First-principles data

DFT-r2SCAN run on NbPd3Te (space group Pmmn), (001) surface (remark: on (001), nearest to Te) finished: r2SCAN E_act for H2S_ads dissociation = 2.16 eV, r²SCAN barrier height E_b for dissociative chemisorption of gaseous H2S = 2.07 eV, r2SCAN transition-state energy for H2S dissociation = 2.07 eV